Calculated properties

Ir(111) surface with a 1/4 ML (2×2) oxygen overlayer in fcc hollow sites, Cr atom (in C4CrO4; bonded to 4 C, and to 3 Ir of the surface) of reacted Cr(CO)6 (split into C4CrO4 (on Ir), CO2 (with O from the slab, with no bond to the surface) and CO (on Ir)), adsorption density 0.98 nm⁻²
functional: r2SCAN+rVV10
remark: other products may be lower
distance from Cr to its nearest bonded C neighbour: 1.84 Å
d_max(Cr–C): 1.91 Å
shortest Cr–Ir bond length to the surface: 2.58 Å
length of the longest bond from chromium to surface iridium: 3.02 Å
vertical distance above the highest heavy atom of the adsorbate-free surface: 1.0 Å

bilayer of H-WSeTe (Se-W-Te from the bottom) on H-WSeTe (Te-W-Se from the bottom) with its upper layer shifted 1/6 of the cell's long diagonal from AbA AcA stacking, sites lettered from the bottom, anions in capitals, AbA BaB is at 1/3
functional: r2SCAN+rVV10
remark: not checked against measurements
stacking energy relative to AbA BaB: 50.18 meV per unit cell
interlayer distance between facing atomic planes: 3.566 Å

ScAl [Pm-3m], antisite disorder, long-range order parameter 0.00, where 1 is ordered and 0 random, begun with parallel moments
functional: r2SCAN on PBEsol geometries
remark: the lattice partly rebuilt itself on relaxing; a cell changed shape, which a film might not allow; this functional tends to overestimate metals' moments; relaxed without spin
average magnitude of the atomic magnetic moments: 0.03 μ_B
highest absolute value of the atom-resolved magnetic moments m_i: 0.31 μ_B

Be-Si co-doped h-BN-like GaN (8.33% Be, 8.33% Si of cation sites), constrained to be planar, unstressed, disorder represented by a single Ga40Be4Si4N48 quasirandom cell
functional: r2SCAN meta-GGA
remark: not checked against measurements
a-axis lattice parameter: 3.236 Å
cell parameter c: 4.747 Å

C on Ga's site with added H near the interface of Al2O3 on GaN(0001), d = 3.3 Å into GaN, interface 1: Ga-polar GaN(0001)/Al2O3
functional: HSE06 hybrid DFT
remark: one site in one model; a metastable level; the passivant doesn't stay bonded at the defect; this method missed its lab check
E_t − E_v (+2/+1), GaN: 2.21 eV
E_t − E_v (+1/0), GaN: 2.20 eV

bulk FeCl2 [C2/m], etch reaction FeCl2(s) + en(g) → FeCl2(en)(g) (en = ethylenediamine)
functional: rev-vdW-DF2//r2SCAN+rVV10
remark: only r2SCAN+rVV10 has a lab check's verdict
overall reaction energy, normalized per atom removed: -0.05 eV

gaseous NbH2(NH2)Cp2
functional: ωB97X-D3(BJ)
dipole moment: 1.95 D

monoclinic HfO2 [#14], C(O)-La(Hf) complex, charge 0, spin 1/2, on the O site with 4 Hf at a mean 2.20 Å, about C1 symmetry, nucleus: O with 3 Hf at 2.02 to 2.14 Å, 4.49 Å from the atom with the most spin
functional: HSE06 hybrid DFT
¹⁷O hyperfine coupling (A_xx + A_yy + A_zz)/3: -11.6 MHz
axial component of the ¹⁷O hyperfine tensor, (A∥ − A_iso)/2: -2.50 MHz
nuclear quadrupole coupling constant of ¹⁷O: -1.03 MHz
EFG asymmetry parameter η: 0.58
net unpaired spin inside the atomic Voronoi polyhedron: 0.015 electrons
spin-up minus spin-down s occupation in the atom's PAW sphere: 0.001 electrons

Al2O3/Al0.25Ga0.75N(0001) stack, N atom (bonded to 2 Al at 1.89 to 2.15 Å and 2 Ga at 1.94 to 1.96 Å; 3.2 Å from the defect's centre; 0.8 Å into the Al0.25Ga0.75N from the interface at the N face (000-1) of Al0.25Ga0.75N) at an N dangling bond (backed by three Al) (charge 0; spin moment 1 μB; 1.3 Å into the Al0.25Ga0.75N from the interface at the N face (000-1) of Al0.25Ga0.75N) in a stack
functional: PBEsol ΔSCF on HSE06 geometries
remark: atoms' shifts narrowly missed their lab check; one small model of the interface; the glass has partly ordered; the mean of any spin-split line
defect-induced shift in the N 1s binding energy of the same atom: -0.04 eV

cubic Al [#225], Mn_Al–Ti_Al defect pair, AFM pair configuration, d = 4.91 Å vs 4.88 Å on the ideal lattice, 2 host neighbors in common, 108-site cell
functional: r2SCAN meta-GGA
atomic magnetic moment of manganese: 3.24 μ_B
atomic magnetic moment of titanium: 0.20 μ_B

initially bare Cu(111), then modified (added F: 9.1 per nm²), recoil ejection of Cu from the surface, kick along the outward normal to the Cu atom, which has 9 Cu-Cu and 2 Cu-F bonds to the surface and lies 1.33 Å below the highest atom, 0.66 nm² cell at 0 K
functional: r2SCAN molecular dynamics
remark: not checked against measurements; may be off, as the trajectory didn't conserve energy well
estimated outward kinetic energy E_k retained by the copper atom after ejection by a recoil of 5.908 eV: 0.13 eV

hexagonal B2Zr [#191], Si(Zr), chemical potentials bounded by the elemental phases or spontaneous vacancy formation, competing compounds not considered
functional: RPBE on r2SCAN geometries
remark: not checked against measurements; may not be converged with the cell's size
defect formation energy of dissolved Si, Zr-rich chemical potentials, bulk Si reference: 5.86 eV
defect formation energy of dissolved Si, B-rich chemical potentials, bulk Si reference: 2.87 eV

amorphous In-Zn oxide (In:Zn = 1:1), O atom (bonded to 3 In and 1 Zn; 2.93 Å from the defect) at interstitial H (charge -1; as H on metal; nearest metals Zn at 1.6 Å, In at 1.9 Å, Zn at 2.2 Å, In at 3.2 Å and In at 3.2 Å)
functional: HSE06 on r2SCAN geometries
remark: such values missed their lab check; a learned potential made the glass; usually not the lowest form at this charge
C_Q (e²qQ/h) of ¹⁷O: 2.48 MHz

sulfur on the silicon site near the interface of HfO2/SiO2 on Si0.75Ge0.25(001) strained to silicon, 2.5 Å beneath interface 1 in Si0.75Ge0.25, upper (001) Si0.75Ge0.25–SiO2 interface
functional: HISS
remark: one site in one model; includes a wider rearrangement of the stack; the same calculation in HSE06 missed its lab check
E_t − E_v (+2/+1), Si0.75Ge0.25: 0.10 eV
E_t − E_v (+1/0), Si0.75Ge0.25: 0.87 eV

Hf(NH3)F2 on the mixed hafnium/nitrogen-terminated HfN (100) surface
functional: r2SCAN+rVV10//rev-vdW-DF2
remark: the same calculation in rev-vdW-DF2 missed its lab check; some starts fell apart, so it may be short-lived
energy of formation from Hf(s), HF(g), NH3(g) and H2(g): -5.84 eV

I/ZrN(100) with 7.2 I atoms nm⁻² adsorbed on the originally clean surface, removal of one surface atom as ZrI4(g), cell area 0.84 nm²
functional: RPBE//r2SCAN+rVV10
remark: not checked against measurements; an upper bound
energy of removal at the most favourable site found, using surface ligands where any are needed: 0.89 eV